Calculated properties

Crystal	Symmetry	Case	Theory	Remark	Result
tetragonal B1 Hf5 N4	I4/m	pressurized to 1.5 GPa	HSE06	-	density of states within about 0.2 eV of the Fermi level 0.211 states/eV per atom
Ti3Ir	Cmcm	-	optPBE-vdW	-	density of states within about 0.2 eV of the Fermi level 1.003 states/eV per atom
tetragonal Ga1 Ir1 V1	I4mm	-	r2SCAN	-	density of states within about 0.2 eV of the Fermi level 0.715 states/eV per atom; mean Fermi velocity 3.197 10⁵ m/s; Drude plasma energy (mean over directions) 4.260 eV; Drude plasma energy (in the basal plane) 3.622 eV; Drude plasma energy (along c) 5.310 eV; resistivity times mean free path, ρλ (mean over directions) 10.99 10⁻¹⁶ Ω m²
trigonal C1 Nb2	P-3m1	+2.4% (10-10) biaxial strain, out-of-plane dimension fixed	HSE06	-	density of states within about 0.2 eV of the Fermi level 0.218 states/eV per atom; mean Fermi velocity 3.708 10⁵ m/s; energy relative to the unstrained cell 26.57 meV/atom; mean in-plane stress, positive in tension 12.29 GPa
TiCu2Ga	P63/mmc	-	r2SCAN	-	density of states within about 0.2 eV of the Fermi level 0.454 states/eV per atom
monoclinic Cd1 Pt2 Si2	C2/m	fixed MgPt2Si2 cell	HSE06	-	density of states within about 0.2 eV of the Fermi level 0.268 states/eV per atom
cubic Ag1 La1 Pt4	F-43m	-	N12-SX	-	density of states within about 0.2 eV of the Fermi level 0.532 states/eV per atom
Y2ZnSi	Amm2	-	r2SCAN	-	density of states within about 0.2 eV of the Fermi level 0.846 states/eV per atom; mean Fermi velocity 2.539 10⁵ m/s; Drude plasma energy (mean over directions) 2.886 eV; resistivity times mean free path, ρλ (mean over directions) 17.20 10⁻¹⁶ Ω m²
tetragonal Al4 Rh3 Ru1	P4/mmm	-	WC	-	density of states within about 0.2 eV of the Fermi level 0.216 states/eV per atom
CoAl2	P-62m	-	PBEsol	-	density of states within about 0.2 eV of the Fermi level 0.379 states/eV per atom; shear modulus (Hill average) 75.94 GPa; Young's modulus (Hill average) 194.8 GPa; elastic constant C11 275.2 GPa; elastic constant C12 117.9 GPa; elastic constant C13 87.79 GPa
SrCaRh4Sn4	Cmmm	-	r2SCAN	-	density of states within about 0.2 eV of the Fermi level 0.370 states/eV per atom
tetragonal P1 Si1 Ta1	P4/nmm	fixed TaSiAs cell	HSE06	-	density of states within about 0.2 eV of the Fermi level 0.176 states/eV per atom
tetragonal Mo3 Ta2 Ti1	P4/mmm	-	optB86b-vdW	-	density of states within about 0.2 eV of the Fermi level 1.106 states/eV per atom
hexagonal In1 Pd1	P63/mmc	fixed InCu cell	HSE03	-	density of states within about 0.2 eV of the Fermi level 0.290 states/eV per atom; mean Fermi velocity 10.50 10⁵ m/s
cubic Mo3 Pb1	Pm-3n	-	PBEsol	-	density of states within about 0.2 eV of the Fermi level 0.643 states/eV per atom; shear modulus (Hill average) 91.44 GPa; Young's modulus (Hill average) 241.3 GPa; elastic constant C11 381.2 GPa; elastic constant C12 143.1 GPa; elastic constant C44 76.57 GPa
HfZrTiTe6	P3m1	-	r2SCAN	-	density of states within about 0.2 eV of the Fermi level 0.312 states/eV per atom
hexagonal Ag5 Pd1	P-62m	-	PBEsol	-	density of states within about 0.2 eV of the Fermi level 0.289 states/eV per atom
HfCuSn	P63mc	+2% uniaxial strain along [1-100]	SCAN+rVV10	-	density of states within about 0.2 eV of the Fermi level 0.345 states/eV per atom
tetragonal Ta1 Ti2 W3	P4/mmm	-	r2SCAN	-	density of states within about 0.2 eV of the Fermi level 1.339 states/eV per atom
RhAg4	I4/m	-1.2% uniaxial strain along [001]	PBEsol	-	density of states within about 0.2 eV of the Fermi level 0.480 states/eV per atom; energy relative to the unstrained cell 0.531 meV/atom; uniaxial stress, positive in tension -0.853 GPa
tetragonal ordered ScTe0.5Se1.5	P-4m2	-	PBEsol	-	density of states within about 0.2 eV of the Fermi level 0.229 states/eV per atom
Sc2PdRh	P4/mmm	-	HSE06	-	density of states within about 0.2 eV of the Fermi level 0.346 states/eV per atom; mean Fermi velocity 7.471 10⁵ m/s; shear modulus (Hill average) 49.65 GPa; Young's modulus (Hill average) 132.4 GPa; elastic constant C11 207.0 GPa; elastic constant C12 84.81 GPa
In2AlNSb2	I-4m2	-	LDA	-	density of states within about 0.2 eV of the Fermi level 0.276 states/eV per atom
rhombohedral Au1 Sb1 Sn2	R-3m	-	AM05	-	density of states within about 0.2 eV of the Fermi level 0.473 states/eV per atom; mean Fermi velocity 9.289 10⁵ m/s
PdCu5	Cmmm	-	HSE06	-	density of states within about 0.2 eV of the Fermi level 0.230 states/eV per atom
orthorhombic Al2 La3	Immm	fixed La3In2 cell	r2SCAN	-	density of states within about 0.2 eV of the Fermi level 0.794 states/eV per atom; Drude plasma energy (mean over directions) 2.782 eV; resistivity times mean free path, ρλ (mean over directions) 24.52 10⁻¹⁶ Ω m²
cubic K2 O6 Ru1 Ti1	Fm-3m	-	BLYP	-	density of states within about 0.2 eV of the Fermi level 0.502 states/eV per atom
trigonal Hf1 Ir2 Sc2	P-3m1	+2.25% uniaxial deformation along [11-20], cell otherwise fixed	LAK	-	density of states within about 0.2 eV of the Fermi level 0.592 states/eV per atom
tetragonal Fe1 Lu1 N1 O1	P4/mmm	-	r2SCAN+rVV10	doubtful: the run may have ended in a false, metastable or unconverged electronic or spin state	density of states within about 0.2 eV of the Fermi level 0.412 states/eV per atom; mean Fermi velocity 1.906 10⁵ m/s; spin polarisation near the Fermi level -99.66 %
tetragonal Ca1 Cu3 Sc2	P4/mmm	-	r2SCAN	-	density of states within about 0.2 eV of the Fermi level 0.732 states/eV per atom
Cu3Au-type TiIr3	-	-	SCAN+rVV10	-	density of states within about 0.2 eV of the Fermi level 0.582 states/eV per atom; mean Fermi velocity 5.326 10⁵ m/s
tetragonal Al4 Cu1 Pd2	P4/mmm	-	HSE12	-	density of states within about 0.2 eV of the Fermi level 0.250 states/eV per atom